Computed values

Within DFT (r2SCAN), MgMnAlH6 in F-43m is found to have an enthalpy of formation of -0.16 eV per atom. NaMnB2O5 in P-1 was studied in r2SCAN+U, where its crystallographic density Dx equals 2.93 g/cm³ and its decomposition energy ΔEd (compound minus competing phases) equals 27 meV per atom. Within DFT (r2SCAN), HfO₃Zn in R3c is found to have a volume per atom of 11.5 Å³ per atom. GaGeNi₂ in P2₁ was studied in DFT (r2SCAN), where its bulk elastic modulus equals 159 GPa. Within r2SCAN+U+V, F₆FeMn in C2/c (element: Mn) is found to have a mean Hubbard parameter U from r2SCAN linear-response calculations of 6.11 eV and a metal–ligand ⟨V⟩ (LR, r2SCAN) of 1.52 eV. Au₄MgSn₅ in Pmc2₁ was studied in DFT (r2SCAN), where its volume per atom equals 23.5 Å³ per atom. Within DFT (r2SCAN), NiReTi₂ in Fm3̄m is found to have a maximum local magnetic moment of 0.48 μ_B, a saturation magnetisation μ_0M_s of 0.00 T, a spin polarization ratio at the Fermi energy (absolute value) of 0.0 % and an energetic preference for ferromagnetism over the lowest-lying alternative ordering of -10.3 meV per magnetic atom. YMgPdGe2 in I-4m2 was studied in DFT (r2SCAN), where its volume per atom equals 18.8 Å³ per atom. Within hybrid DFT (HSE06), F₃RbV in P6₃/mmc is found to have a net magnetic moment μ of 0.00 μ_B/atom. Within DD-RSH-CAM, AlLiO₂ in P4₁2₁2 is found to have a theoretical energy band gap of 9.14 eV. BaMgSi in P4/nmm was studied in DFT (PBE), where its shear elastic modulus equals 24 GPa and its Young modulus equals 59 GPa. Within r2SCAN+rVV10, In₂Na₂S₅Zn in P1̄ is found to have a crystallographic density Dx of 4.17 g/cm³, a decomposition energy ΔEd (compound minus competing phases) of 89 meV per atom and a cohesive energy of 3.46 eV per atom. Within DFT (r2SCAN), LaNi₂Pt₃ in P6/mmm is found to have a crystallographic density Dx of 13.84 g/cm³, a decomposition energy ΔEd (compound minus competing phases) of -15 meV per atom, a cohesive energy of 5.76 eV per atom and a density of states at the Fermi level of 0.76 per eV per atom. HgS₂SeTl₄ in Cc was studied in r2SCAN+rVV10, where its enthalpy of formation equals -0.34 eV per atom. Within hybrid DFT (HSE06), O₅TeTl₄ in P2₁ is found to have a theoretical energy band gap of 2.46 eV. AlCu in P4/mmm was studied in DFT (r2SCAN), where its net magnetic moment μ equals 0.00 μ_B/atom. BBe₂BrO₃ in C2 was studied in DFT (r2SCAN), where its volume per atom equals 13.4 Å³ per atom. Within DFT (r2SCAN), Sr2(HF2)F5 in P-3m1 is found to have a crystallographic density Dx of 3.13 g/cm³, a decomposition energy ΔEd (compound minus competing phases) of 118 meV per atom and a cohesive energy of 3.99 eV per atom. AuF₆KNi in I4̄m2 was studied in hybrid DFT (HSE06), where its theoretical energy band gap equals 2.64 eV. Within r2SCAN+U, Cl₇MoTc in C2/m is found to have a maximum local magnetic moment of 2.15 μ_B and a saturation magnetisation μ_0M_s of 0.00 T. Within DFT (r2SCAN), Cr₂S₃ in Pbcn is found to have an enthalpy of formation of -1.00 eV per atom. In experiments on Cr2S3 (phase not stated), the formation enthalpy is -432.3 kJ/mol, or -0.8961 eV/atom (298.15 K). Within r2SCAN+U, ordered Cs₁.₇₅Na₁.₂₅CeF₆ in R3m (remark: the magnetic order is undecided) is found to have a maximum local magnetic moment of 0.93 μ_B, a saturation magnetisation μ_0M_s of 0.06 T and an energetic preference for ferromagnetism over the lowest-lying alternative ordering of 0.0 meV per magnetic atom. Within DFT (r2SCAN), Ag₃BaPd₂ in P6/mmm is found to have a crystallographic density Dx of 8.87 g/cm³, a decomposition energy ΔEd (compound minus competing phases) of -6 meV per atom, a cohesive energy of 3.47 eV per atom and a density of states at the Fermi level of 0.28 per eV per atom. Within DFT (r2SCAN), H₇MgV₂ in I4/mmm is found to have an enthalpy of formation of -0.19 eV per atom. AcCdInO₄ in Pnma was studied in DFT (r2SCAN), where its enthalpy of formation equals -2.26 eV per atom. Within DFT (r2SCAN), Be₂C₄Zr₃ in R3̄m is found to have a shear elastic modulus of 181 GPa and a Young modulus of 428 GPa. ClF in Cm was studied in r2SCAN+rVV10, where its volume per atom equals 20.7 Å³ per atom. Be₃P₃Sc in P6₃/mmc was studied in r2SCAN+rVV10, where its volume per atom equals 14.8 Å³ per atom. GaN was studied in DFT (PBE), where its net magnetic moment μ equals 0.00 μ_B/atom. ClKO₄ in I4̄2m was studied in DFT (PBE), where its crystallographic density Dx equals 2.08 g/cm³, its decomposition energy ΔEd (compound minus competing phases) equals 33 meV per atom and its cohesive energy equals 3.10 eV per atom. Experiment gives ClKO4 (Pnma) a density of 2.5 g/cm³. Within r2SCAN+D4, Cl₈O₂P₂ in P1̄ is found to have a volume per atom of 26.3 Å³ per atom. Within r2SCAN+U, Mn₂O₄Tc in Imma is found to have a maximum local magnetic moment of 4.15 μ_B, a saturation magnetisation μ_0M_s of 0.97 T and an energetic preference for ferromagnetism over the lowest-lying alternative ordering of -124 meV per magnetic atom.